Relaxed structures from a DFT study of CCCHCHCC adsorbed on Si/Ti-terminated Ti5Si3(0001)

They can include metastable forms and reference structures, such as a clean host or a free molecule. Learned potentials proposed many of the starting structures, and made any amorphous part.

A slab (C6H2Si36Ti54, net moment 1 μB), relaxed in rev-vdW-DF2 with the first 48 atoms held:
98
Lattice="12.894 0 0 -6.447 11.1665 0 0 0 25" pbc="T T F"
Si 6.447 0.807 6
Si 2.525 1.458 6
Si 10.369 1.458 6
Ti 0 1.858 6
Ti 4.838 2.793 6
Ti 8.056 2.793 6
Si 0 4.529 6
Si 3.922 5.18 6
Si 8.972 5.18 6
Ti 6.447 5.58 6
Ti -1.609 6.515 6
Ti 1.609 6.515 6
Si 6.447 8.251 6
Si -2.525 8.902 6
Si 2.525 8.902 6
Ti 0 9.303 6
Ti -4.838 10.237 6
Ti 4.838 10.237 6
Ti 4.298 0 7.276
Ti 8.596 0 7.276
Ti -2.149 3.722 7.276
Ti 2.149 3.722 7.276
Ti -4.298 7.444 7.276
Ti 4.298 7.444 7.276
Ti 1.609 0.929 8.552
Ti 11.285 0.929 8.552
Ti 6.447 1.864 8.552
Si 3.922 2.264 8.552
Si 8.972 2.264 8.552
Si 0 2.915 8.552
Ti 4.838 4.651 8.552
Ti 8.056 4.651 8.552
Ti 0 5.586 8.552
Si -2.525 5.987 8.552
Si 2.525 5.987 8.552
Si 6.447 6.637 8.552
Ti -1.609 8.373 8.552
Ti 1.609 8.373 8.552
Ti 6.447 9.308 8.552
Si -3.922 9.709 8.552
Si 3.922 9.709 8.552
Si 0 10.36 8.552
Ti 4.298 0 9.829
Ti 8.596 0 9.829
Ti -2.149 3.722 9.829
Ti 2.149 3.722 9.829
Ti -4.298 7.444 9.829
Ti 4.298 7.444 9.829
Ti 4.862 2.808 11.009
Ti 8.03 2.816 11.034
Ti -1.582 6.546 11.046
Si 6.463 0.775 11.099
Si 2.571 1.493 11.119
Si 10.318 1.48 11.134
Ti -0.006 1.859 11.07
Si -0.004 4.522 11.067
Si 3.89 5.197 11.085
Si 9.009 5.191 11.131
Ti 6.453 5.552 11.086
Ti 1.594 6.534 11.065
Si -2.566 8.925 11.128
Si 2.548 8.915 11.073
Ti -0.008 9.259 11.124
Ti -4.89 10.287 11.053
Ti 4.864 10.267 11.112
Si 6.452 8.239 11.163
Ti -2.133 3.748 12.519
Ti 2.089 3.764 12.522
Ti 8.588 7.434 12.486
Ti 4.286 7.484 12.517
Ti -2.079 11.133 12.501
Ti 2.153 11.072 12.58
Ti 1.438 1.033 13.401
Ti 4.865 4.554 13.442
Ti 0.044 5.674 13.421
Ti 11.332 0.931 13.48
Ti 6.421 1.972 13.53
Si 3.811 2.201 13.48
Si 9.024 2.209 13.534
Ti 1.662 8.374 13.485
Si -2.419 5.991 13.603
Si 6.354 6.562 13.62
Si -0.048 2.981 13.719
Ti 8.138 4.65 13.693
Si 2.534 6.009 13.657
Ti -1.898 8.449 13.654
Ti 6.598 9.126 13.704
Si 4.05 9.72 13.743
Si -3.954 10.037 13.665
Si -0.024 10.252 13.74
C -4.076 8.383 14.37
C 6.357 3.608 14.562
C 7.828 7.458 14.748
C 6.435 4.962 14.952
C 8.1 6.503 15.807
C 7.368 5.351 15.978
H 8.91 6.752 16.498
H 7.593 4.653 16.789

A slab (C6H2Si36Ti54, net moment 1 μB), relaxed in rev-vdW-DF2 with the first 48 atoms held:
98
Lattice="12.894 0 0 -6.447 11.1665 0 0 0 25" pbc="T T F"
Si 6.447 0.807 6
Si 2.525 1.458 6
Si 10.369 1.458 6
Ti 0 1.858 6
Ti 4.838 2.793 6
Ti 8.056 2.793 6
Si 0 4.529 6
Si 3.922 5.18 6
Si 8.972 5.18 6
Ti 6.447 5.58 6
Ti -1.609 6.515 6
Ti 1.609 6.515 6
Si 6.447 8.251 6
Si -2.525 8.902 6
Si 2.525 8.902 6
Ti 0 9.303 6
Ti -4.838 10.237 6
Ti 4.838 10.237 6
Ti 4.298 0 7.276
Ti 8.596 0 7.276
Ti -2.149 3.722 7.276
Ti 2.149 3.722 7.276
Ti -4.298 7.444 7.276
Ti 4.298 7.444 7.276
Ti 1.609 0.929 8.552
Ti 11.285 0.929 8.552
Ti 6.447 1.864 8.552
Si 3.922 2.264 8.552
Si 8.972 2.264 8.552
Si 0 2.915 8.552
Ti 4.838 4.651 8.552
Ti 8.056 4.651 8.552
Ti 0 5.586 8.552
Si -2.525 5.987 8.552
Si 2.525 5.987 8.552
Si 6.447 6.637 8.552
Ti -1.609 8.373 8.552
Ti 1.609 8.373 8.552
Ti 6.447 9.308 8.552
Si -3.922 9.709 8.552
Si 3.922 9.709 8.552
Si 0 10.36 8.552
Ti 4.298 0 9.829
Ti 8.596 0 9.829
Ti -2.149 3.722 9.829
Ti 2.149 3.722 9.829
Ti -4.298 7.444 9.829
Ti 4.298 7.444 9.829
Ti 6.45 5.547 11.028
Si 6.452 0.775 11.062
Si 2.572 1.474 11.141
Si 10.36 1.471 11.091
Ti 0.014 1.833 11.088
Ti 4.868 2.824 11.056
Ti 8.048 2.799 11.096
Si 0.007 4.49 11.095
Si 3.893 5.207 11.105
Si 8.999 5.194 11.111
Ti -1.587 6.512 11.064
Ti 1.568 6.551 11.073
Si 6.445 8.196 11.126
Si -2.545 8.893 11.056
Si 2.551 8.938 11.086
Ti 0 9.269 11.083
Ti -4.864 10.24 11.083
Ti 4.876 10.243 11.069
Ti 8.602 0.056 12.534
Ti 10.722 3.709 12.545
Ti -4.271 7.464 12.539
Ti 4.247 7.462 12.533
Ti -2.127 11.031 12.495
Ti 2.182 3.801 12.603
Ti 11.352 0.938 13.441
Ti 6.48 1.877 13.449
Ti -0.016 5.642 13.412
Si 3.982 2.092 13.485
Ti 4.859 4.554 13.513
Si 6.421 6.71 13.536
Ti -1.619 8.394 13.458
Ti 1.643 8.443 13.47
Ti 6.443 9.36 13.464
Ti 1.606 0.948 13.567
Ti 8.031 4.712 13.559
Si 0.015 2.948 13.706
Si -2.496 6.015 13.668
Si 2.425 6.105 13.675
Si -3.959 9.721 13.726
Si 3.956 9.76 13.662
Si 0.011 10.33 13.686
Si 8.97 2.295 13.819
C 2.286 2.561 14.482
C 3.337 3.47 14.688
C 7.609 3.089 14.769
C 6.312 3.568 14.834
C 4.054 4.191 15.717
C 5.45 4.208 15.795
H 3.49 4.83 16.405
H 5.903 4.86 16.551

A slab (C6H2Si36Ti54, net moment 1.2 μB), relaxed in rev-vdW-DF2 with the first 48 atoms held:
98
Lattice="12.894 0 0 -6.447 11.1665 0 0 0 25" pbc="T T F"
Si 6.447 0.807 6
Si 2.525 1.458 6
Si 10.369 1.458 6
Ti 0 1.858 6
Ti 4.838 2.793 6
Ti 8.056 2.793 6
Si 0 4.529 6
Si 3.922 5.18 6
Si 8.972 5.18 6
Ti 6.447 5.58 6
Ti -1.609 6.515 6
Ti 1.609 6.515 6
Si 6.447 8.251 6
Si -2.525 8.902 6
Si 2.525 8.902 6
Ti 0 9.303 6
Ti -4.838 10.237 6
Ti 4.838 10.237 6
Ti 4.298 0 7.276
Ti 8.596 0 7.276
Ti -2.149 3.722 7.276
Ti 2.149 3.722 7.276
Ti -4.298 7.444 7.276
Ti 4.298 7.444 7.276
Ti 1.609 0.929 8.552
Ti 11.285 0.929 8.552
Ti 6.447 1.864 8.552
Si 3.922 2.264 8.552
Si 8.972 2.264 8.552
Si 0 2.915 8.552
Ti 4.838 4.651 8.552
Ti 8.056 4.651 8.552
Ti 0 5.586 8.552
Si -2.525 5.987 8.552
Si 2.525 5.987 8.552
Si 6.447 6.637 8.552
Ti -1.609 8.373 8.552
Ti 1.609 8.373 8.552
Ti 6.447 9.308 8.552
Si -3.922 9.709 8.552
Si 3.922 9.709 8.552
Si 0 10.36 8.552
Ti 4.298 0 9.829
Ti 8.596 0 9.829
Ti -2.149 3.722 9.829
Ti 2.149 3.722 9.829
Ti -4.298 7.444 9.829
Ti 4.298 7.444 9.829
Ti 0.008 1.806 11.031
Ti 1.563 6.528 11.049
Ti 0.002 9.268 11.002
Si 6.454 0.741 11.138
Si 2.555 1.472 11.079
Si 10.356 1.476 11.063
Ti 4.874 2.806 11.087
Ti 8.024 2.778 11.077
Si 3.865 5.203 11.12
Si 8.975 5.177 11.125
Ti 6.417 5.556 11.08
Si 6.439 8.221 11.082
Si -2.55 8.913 11.112
Si 2.555 8.912 11.086
Ti -4.87 10.251 11.085
Ti 4.865 10.25 11.07
Si -0.007 4.478 11.174
Ti -1.604 6.496 11.152
Ti 4.254 0.024 12.527
Ti 8.701 0.013 12.517
Ti 2.146 3.697 12.538
Ti 4.321 7.448 12.535
Ti 8.54 7.449 12.494
Ti 10.722 3.705 12.572
Ti 11.375 0.846 13.382
Ti 6.392 1.909 13.449
Ti 7.91 4.543 13.446
Ti 1.642 0.891 13.461
Ti 4.835 4.642 13.491
Ti -1.451 8.387 13.478
Ti 1.58 8.385 13.504
Ti 6.473 9.252 13.492
Si 0.038 10.48 13.457
Si 0.032 2.803 13.596
Si 2.547 5.963 13.567
Si 3.918 2.281 13.7
Ti -0.025 5.495 13.692
Si -2.57 6.225 13.726
Si 6.435 6.614 13.712
Si -3.931 9.694 13.662
Si 3.987 9.703 13.685
Si 8.912 2.119 13.827
C 9.539 3.705 14.373
C 0.176 7.658 14.623
C -2.409 4.658 14.744
C -0.918 6.944 15.066
C -1.445 4.678 15.803
C -0.757 5.862 16.005
H -1.304 3.809 16.453
H 0.025 5.945 16.764

A slab (C6H2Si36Ti54, net moment 1.5 μB), relaxed in rev-vdW-DF2 with the first 48 atoms held:
98
Lattice="12.894 0 0 -6.447 11.1665 0 0 0 25" pbc="T T F"
Si 6.447 0.807 6
Si 2.525 1.458 6
Si 10.369 1.458 6
Ti 0 1.858 6
Ti 4.838 2.793 6
Ti 8.056 2.793 6
Si 0 4.529 6
Si 3.922 5.18 6
Si 8.972 5.18 6
Ti 6.447 5.58 6
Ti -1.609 6.515 6
Ti 1.609 6.515 6
Si 6.447 8.251 6
Si -2.525 8.902 6
Si 2.525 8.902 6
Ti 0 9.303 6
Ti -4.838 10.237 6
Ti 4.838 10.237 6
Ti 4.298 0 7.276
Ti 8.596 0 7.276
Ti -2.149 3.722 7.276
Ti 2.149 3.722 7.276
Ti -4.298 7.444 7.276
Ti 4.298 7.444 7.276
Ti 1.609 0.929 8.552
Ti 11.285 0.929 8.552
Ti 6.447 1.864 8.552
Si 3.922 2.264 8.552
Si 8.972 2.264 8.552
Si 0 2.915 8.552
Ti 4.838 4.651 8.552
Ti 8.056 4.651 8.552
Ti 0 5.586 8.552
Si -2.525 5.987 8.552
Si 2.525 5.987 8.552
Si 6.447 6.637 8.552
Ti -1.609 8.373 8.552
Ti 1.609 8.373 8.552
Ti 6.447 9.308 8.552
Si -3.922 9.709 8.552
Si 3.922 9.709 8.552
Si 0 10.36 8.552
Ti 4.298 0 9.829
Ti 8.596 0 9.829
Ti -2.149 3.722 9.829
Ti 2.149 3.722 9.829
Ti -4.298 7.444 9.829
Ti 4.298 7.444 9.829
Ti 0.001 1.831 11.01
Ti 6.46 5.541 11.046
Ti 4.871 10.248 11.034
Si 6.447 0.779 11.075
Si 2.555 1.476 11.084
Si 10.334 1.46 11.1
Ti 4.861 2.797 11.065
Ti 8.023 2.82 11.123
Si 0.008 4.473 11.118
Si 3.917 5.187 11.068
Si 9.011 5.204 11.128
Ti -1.54 6.537 11.053
Ti 1.613 6.52 11.069
Si 6.438 8.213 11.133
Si 2.569 8.935 11.133
Ti 0.012 9.265 11.112
Ti -4.865 10.245 11.086
Si -2.538 8.904 11.163
Ti 10.682 3.679 12.502
Ti 2.214 3.751 12.521
Ti 4.311 7.419 12.519
Ti -4.301 7.456 12.485
Ti -2.109 11.157 12.517
Ti 8.514 0.042 12.581
Ti 1.511 0.953 13.441
Ti 4.891 4.571 13.423
Ti 0.176 5.679 13.402
Ti 11.391 0.897 13.532
Ti 6.422 1.817 13.486
Si 0.001 3.042 13.482
Ti 1.588 8.332 13.479
Si 3.849 9.691 13.537
Si 6.398 6.545 13.599
Si -3.939 9.827 13.622
Si 3.938 2.246 13.657
Si 8.891 2.339 13.738
Ti 8.266 4.864 13.654
Si -2.224 5.851 13.667
Si 2.606 5.995 13.718
Ti -1.841 8.334 13.702
Ti 6.406 9.238 13.696
Si -0.054 10.244 13.742
C -3.597 6.784 14.37
C -0.054 0.135 14.564
C -3.904 8.104 14.746
C -5.367 10.559 14.953
C 8.03 8.346 15.807
C -5.496 9.556 15.979
H 7.841 7.521 16.499
H 6.683 9.711 16.791

A slab (C6H2Si36Ti54, net moment 2.1 μB), relaxed in rev-vdW-DF2 with the first 48 atoms held:
98
Lattice="12.894 0 0 -6.447 11.1665 0 0 0 25" pbc="T T F"
Si 6.447 0.807 6
Si 2.525 1.458 6
Si 10.369 1.458 6
Ti 0 1.858 6
Ti 4.838 2.793 6
Ti 8.056 2.793 6
Si 0 4.529 6
Si 3.922 5.18 6
Si 8.972 5.18 6
Ti 6.447 5.58 6
Ti -1.609 6.515 6
Ti 1.609 6.515 6
Si 6.447 8.251 6
Si -2.525 8.902 6
Si 2.525 8.902 6
Ti 0 9.303 6
Ti -4.838 10.237 6
Ti 4.838 10.237 6
Ti 4.298 0 7.276
Ti 8.596 0 7.276
Ti -2.149 3.722 7.276
Ti 2.149 3.722 7.276
Ti -4.298 7.444 7.276
Ti 4.298 7.444 7.276
Ti 1.609 0.929 8.552
Ti 11.285 0.929 8.552
Ti 6.447 1.864 8.552
Si 3.922 2.264 8.552
Si 8.972 2.264 8.552
Si 0 2.915 8.552
Ti 4.838 4.651 8.552
Ti 8.056 4.651 8.552
Ti 0 5.586 8.552
Si -2.525 5.987 8.552
Si 2.525 5.987 8.552
Si 6.447 6.637 8.552
Ti -1.609 8.373 8.552
Ti 1.609 8.373 8.552
Ti 6.447 9.308 8.552
Si -3.922 9.709 8.552
Si 3.922 9.709 8.552
Si 0 10.36 8.552
Ti 4.298 0 9.829
Ti 8.596 0 9.829
Ti -2.149 3.722 9.829
Ti 2.149 3.722 9.829
Ti -4.298 7.444 9.829
Ti 4.298 7.444 9.829
Ti -1.578 6.52 11.042
Ti 0.013 9.27 11.01
Si 2.532 1.467 11.09
Si 10.346 1.465 11.063
Ti -0.008 1.829 11.069
Ti 4.848 2.78 11.098
Ti 8.022 2.806 11.088
Si -0.004 4.49 11.136
Si 3.905 5.187 11.08
Si 9.021 5.193 11.124
Ti 6.464 5.544 11.079
Ti 1.583 6.53 11.077
Si 6.456 8.216 11.067
Si -2.546 8.914 11.136
Si 2.571 8.927 11.079
Ti -4.854 10.23 11.076
Ti 4.88 10.25 11.082
Si 6.442 0.752 11.154
Ti 4.235 0.044 12.541
Ti 8.658 0.017 12.526
Ti 10.733 3.664 12.542
Ti 4.369 7.444 12.509
Ti 8.564 7.433 12.538
Ti 2.132 3.742 12.558
Ti 11.212 0.842 13.445
Ti 4.941 4.573 13.395
Ti 1.536 8.344 13.434
Ti 1.6 0.847 13.466
Ti 6.389 1.923 13.496
Ti 8.05 4.627 13.489
Ti 6.453 9.245 13.466
Si -0.003 10.453 13.482
Si -2.556 5.938 13.566
Si 2.569 6.051 13.574
Ti -1.472 8.315 13.554
Si 8.914 2.266 13.711
Si -0.09 2.701 13.704
Ti -0.003 5.421 13.719
Si 6.454 6.578 13.723
Si -3.923 9.663 13.668
Si 3.947 9.673 13.67
Si 3.867 2.27 13.823
C 1.871 2.592 14.391
C 1.363 3.889 14.65
C 0.005 7.533 14.555
C 1.148 6.768 14.916
C 1.094 4.529 15.915
C 0.97 5.892 16.057
H 0.854 3.876 16.762
H 0.53 6.306 16.97
